DFT results

With rev-vdW-DF2, we obtain for the formation of Mo(PF$_3$)$_5$* and PF$_3$* from Mo(PF$_3$)$_6$* on molybdenum (110) precovered with NH at an areal density of 6.8 × 10¹⁴ cm⁻² (1.75 nm² cell) (remark: this method missed its lab check on clean surfaces' barriers; only an estimate, as no saddle converged) an activation energy (E$_a$) relative to the adsorbed reactant state of 1.05 eV and a transition-state energy relative to the gas-phase reactant of 0.54 eV.

Calculations on the elementary step H$_2$O$_2$* → OOH* + H* on Cl-covered Ir(111) with 7.8 preadsorbed Cl atoms per nm² (1.03 nm² cell) with r2SCAN+rVV10//rev-vdW-DF2 (remark: the same calculation in rev-vdW-DF2 missed its lab check on clean surfaces' barriers; the layer rearranges into a higher form than its reference, and a lower one may exist; the search may have missed a lower arrangement of the layer; a reactant or product has no intact minimum) yield an activation energy (E$_a$) relative to the adsorbed reactant state of 1.10 eV, a transition-state energy relative to the gas-phase reactant of 0.30 eV and a change in apparent activation energy relative to the clean surface, both measured from the gas phase of 0.52 eV.

Calculations on the reaction SiH$_3$N(CH$_3$)$_2$* → SiH$_2$N(CH$_3$)$_2$* + H* on Ni-terminated δ-Ni$_2$Si(100) (axes b < a < c) precovered with 13.4 Si per nm² (1.05 nm² cell) with r2SCAN+rVV10//rev-vdW-DF2 (remark: the same calculation in rev-vdW-DF2 missed its lab check on clean surfaces' barriers; the surface itself rearranges) yield an activation energy (E$_a$) relative to the adsorbed reactant state of 0.53 eV and a transition-state energy relative to the gas-phase reactant of -0.76 eV.

Calculations on Al(CH$_3$)$_2$Cl* dissociation to Al(CH$_3$)Cl* and CH$_3$* on the Al-terminated Al$_3$Ta(110) surface at a precoverage of 15.1 F nm⁻² (1.4 nm² cell) with r2SCAN+rVV10//rev-vdW-DF2 (remark: the same calculation in rev-vdW-DF2 missed its lab check on clean surfaces' barriers; the surface itself rearranges; the layer rearranges into a lower form than its reference; the layer has a lower arrangement that the search missed; the saddle has no imaginary mode on a rigid slab; counts from the reactant's rearranged layer; the search may have missed a lower arrangement of the layer; may include a further rebuilding of the surface) yield an activation energy (E$_a$) relative to the adsorbed reactant state of 1.90 eV.

Calculations on the reaction Al(CH3CH(CH2)CH3)2(CH3)* → Al(CH3CH(CH2)CH3)2* + CH3* on Al-terminated D023-ZrAl3(110) with RPBE//rev-vdW-DF2 (remark: the top lies below the separated reactants or products) yield an activation energy (E$_a$) relative to the adsorbed reactant state of -0.02 eV and a transition-state energy relative to the gas-phase reactant of 0.00 eV.

With optB88-vdW//rev-vdW-DF2, we obtain for the surface reaction cyclo[CH(SiI$_2$)CHCHCHCH]* -> cyclo[CH(SiI)CHCHCHCH]* + I* on the (10-11) face of hexagonal MoSi$_2$, Si-terminated (remark: the same calculation in rev-vdW-DF2 missed its lab check; the surface itself rearranges; the saddle has no imaginary mode on a rigid slab; the barrier may be too low, as DFT didn't follow the whole path) an activation energy (E$_a$) relative to the adsorbed reactant state of 0.13 eV.

With rev-vdW-DF2, we obtain for the reaction Ti(N(CH3)2)3(Cp)* → Ti(N(CH3)2)3* + (Cp)* on Si-terminated C54-TiSi2(111) precovered with 3.3 N(CH3)2 per nm² (1.82 nm² cell) (remark: this method missed its lab check on clean surfaces' barriers) an activation energy (E$_a$) relative to the adsorbed reactant state of 2.41 eV and a transition-state energy relative to the gas-phase reactant of 1.71 eV.

Calculations on AlH(CH$_3$)$_2$(ads) → Al(CH$_3$)$_2$(ads) + H(ads) on Al-terminated RuAl(100) at a Cp precoverage of 3.1 nm⁻² (1.61 nm² cell) with RPBE//rev-vdW-DF2 (remark: an adsorbed state may be short-lived) yield an activation energy (E$_a$) relative to the adsorbed reactant state of 1.12 eV and a reverse reaction barrier with respect to separately adsorbed products of 1.20 eV.